Nd2Sn2O7 (Fd-3m) by HSE06 => lattice thermal conductivity along a at 300 K by the Boltzmann equation in HSE06 4.47 W/(m K), lattice thermal conductivity along b at 300 K by the Boltzmann equation in HSE06 4.47 W/(m K), lattice thermal conductivity along c at 300 K by the Boltzmann equation in HSE06 4.47 W/(m K), free path beyond which half of the heat is carried at 300 K by the Boltzmann equation in HSE06 65.9 nm, mean lattice thermal conductivity with one isotope of each element at 300 K by the Boltzmann equation in HSE06 4.50 W/(m K), share of the heat-carrying phonons' scattering that is by four-phonon collisions at 300 K by the Boltzmann equation in HSE06 13.7 %
double perovskite MoMnBa2O6 by HSE06 (remark: without scattering by spins) => lattice thermal conductivity along a at 300 K by the Boltzmann equation in HSE06 3.22 W/(m K), lattice thermal conductivity along b at 300 K by the Boltzmann equation in HSE06 3.22 W/(m K), lattice thermal conductivity along c at 300 K by the Boltzmann equation in HSE06 3.22 W/(m K), mean lattice thermal conductivity with one isotope of each element at 300 K by the Boltzmann equation in HSE06 3.23 W/(m K), lattice thermal conductivity in its best direction at 300 K by the Boltzmann equation in HSE06 3.22 W/(m K)
wurtzite LaN (P63mc) by HSE06 => lattice thermal conductivity along a at 300 K by the Boltzmann equation in HSE06 33.90 W/(m K), lattice thermal conductivity along b at 300 K by the Boltzmann equation in HSE06 33.90 W/(m K), lattice thermal conductivity along c at 300 K by the Boltzmann equation in HSE06 46.04 W/(m K), free path beyond which half of the heat is carried at 300 K by the Boltzmann equation in HSE06 92.9 nm, mean lattice thermal conductivity with one isotope of each element at 300 K by the Boltzmann equation in HSE06 37.96 W/(m K), share of the heat-carrying phonons' scattering that is by four-phonon collisions at 300 K by the Boltzmann equation in HSE06 4.7 %
tetragonal SnMgLi2S4 (I-4) by HSE06 => lattice thermal conductivity along a at 300 K by the Boltzmann equation in HSE06 8.85 W/(m K), lattice thermal conductivity along b at 300 K by the Boltzmann equation in HSE06 8.85 W/(m K), lattice thermal conductivity along c at 300 K by the Boltzmann equation in HSE06 11.05 W/(m K), free path beyond which half of the heat is carried at 300 K by the Boltzmann equation in HSE06 89.6 nm, mean lattice thermal conductivity with one isotope of each element at 300 K by the Boltzmann equation in HSE06 9.99 W/(m K), share of the heat-carrying phonons' scattering that is by four-phonon collisions at 300 K by the Boltzmann equation in HSE06 10.2 %